* excess Sn atom dissolved in porous OSG (SiCOH) at two methyl groups per three Si, charge +1 e, most stable site in each amorphous cell, cell-averaged: r2SCAN meta-GGA (remark: this method missed its lab check; the glass is a bond-switching model) nearest-neighbour distance from Sn 2.42 Å